## antifluorite dilithium sulfide (Fm-3m)
rVV10 results
length of lattice vector a: 5.695 Å
measured: a = 5.71 Å (fluorite, X-ray diffraction)